Crystal & System & Theory & Remark & ¹¹⁵In nuclear quadrupole coupling constant (C_Q) [MHz] \\
\hline
InGaZnO$_4$ with an amorphous structure & In atom (bonded to 6 O at 2.11 to 2.29 Å), melt-quench model no. 8, without defects & LAK on r2SCAN geometries & such values missed their lab check, which had only other elements; a learned potential made the glass & -185 \\